First-principles data

orthorhombic Sr₄Ba₃O₇ [Immm, no. 71]; SevenNet-0 (machine-learned potential); heat of formation: -2.6 eV/atom
Mg3Sc4Ru [P4/mmm]; SevenNet-l3i5 (machine-learned potential); cell volume per atom: 22 Å^3/atom
tetragonal lead metatantalate [P4/mmm, no. 123], +2.25% uniaxial strain parallel to [001]; r2SCAN; cell volume per atom: 14 Å^3/atom
hexagonal GaAgSc [P6̄m2, no. 187]; PET-MAD-S 1.6 (machine-learned potential); bulk modulus K: 86 GPa
rhombohedral strontium hafnate [R3̄c, no. 167]; HSE06; heat of formation: -3.6 eV/atom; vs measured: SrHfO3 (monoclinic): formation enthalpy -1783.6 kJ/mol, or -3.6972 eV/atom (298 K)
tetragonal Ni₅V [P4/mmm, no. 123]; WC (remark: doubtful: it includes the strain energy of another functional's geometry); heat of formation: -0.1 eV/atom
triclinic ordered Mo₀.₇₅W₀.₂₅O₃ [P1, no. 1], biaxially strained by +1.5% in the (001) plane; r2SCAN (remark: without LO-TO splitting); highest phonon wavenumber at q = 0 (without LO–TO splitting): 1038 cm^-1
GdY5Ag4Al2 [I4/mmm]; SevenNet-0 (machine-learned potential); VRH shear modulus G: 15.34 GPa; Young's modulus (Voigt–Reuss–Hill average): 42.58 GPa; frequency of the highest optical mode at Γ in the computed cell: 209.4 cm^-1; mixing energy relative to Y₃Ag₂Al and Gd₃Ag₂Al in the P4/mmm structure: 2.662 meV/atom; isotropic Poisson ratio (VRH): 0.388; isotropic aggregate V_P: 3.682 km/s